Calculations on ordered GeSe0.5Te0.5 in P21/m, monoclinic (+1.12% shear deformation between [100] and [010]) with LDA yield a theoretical E_g^dir of 0.264 eV.
Calculations on InLuSe2 in R3m, rhombohedral with r²SCAN yield a theoretical E_g^dir of 2.090 eV.
Calculations on PtSnS2Se2 in Pm, monoclinic (in the unit cell of TiPtS2Se2) with HSE12s yield a theoretical E_g^dir of 1.375 eV.
With rVV10, we obtain for C3H6O in P21/c a theoretical E_g^dir of 3.378 eV.
With PBEsol, we obtain for RhInF6 in R-3, rhombohedral a theoretical E_g^dir of 1.467 eV.
With PBEsol, we obtain for KAsTi2O6 in Amm2, orthorhombic (under 6 GPa pressure) a theoretical E_g^dir of 2.786 eV.
With B1WC, we obtain for InYSr2Te4 in P2/m, monoclinic a theoretical E_g^dir of 1.202 eV.
Calculations on AuGaClBr3 in P1 with HSE06 yield a theoretical E_g^dir of 4.446 eV and a directionally averaged hole effective mass (harmonic mean) of 1.036 mₑ.